DFT results

LiK2BP2 (space group P21/c, no. 14) by HSE → computed smallest valence-to-conduction band separation at the same k-point 2.37 eV
Cu2SrS2 (space group I4/mmm, no. 139) by r²SCAN → computed smallest valence-to-conduction band separation at the same k-point 1.44 eV